Simulation summary

ordered Zr0.5Ti1.5Rh3 (P21/m) by r2SCAN meta-GGA → ΔEf -0.8 eV/atom
AgAl14Zn (Amm2) by r2SCAN meta-GGA → ΔEf 0.0 eV/atom
Y2CoNi (Amm2) by r2SCAN meta-GGA → ΔEf -0.2 eV/atom
ClFITl3 (P21/m) by r2SCAN+rVV10 → ΔEf -1.3 eV/atom
Au3Sb4Sm3 (I-43d) by r2SCAN+rVV10 → ΔEf -1.0 eV/atom
MgCdO2 (Pmmn) by r2SCAN meta-GGA → ΔEf -2.0 eV/atom
La4Ir3Ga (Pmm2) by r2SCAN meta-GGA → ΔEf -0.8 eV/atom
Mg4NaP3 (R-3m) by r2SCAN meta-GGA → ΔEf -0.8 eV/atom
NbNiPd2 (Pmmn) by r2SCAN meta-GGA → ΔEf -0.4 eV/atom
ClEuO3V (P21/c) by r2SCAN meta-GGA → ΔEf -2.9 eV/atom
C9H14N2O2S (P-1) by r2SCAN+rVV10 → ΔEf -0.3 eV/atom
Gd2MgO6Rh (P21/c) by r2SCAN meta-GGA → ΔEf -2.8 eV/atom